Simulation summary

C1 Ga3 N3 Si1 [Pm] (element: N) was studied in r2SCAN, initial state alone, where its site-averaged N 1s BE (initial-state approximation) equals 394.98 eV and its range of initial-state N 1s binding energies across sites equals 0.19 eV.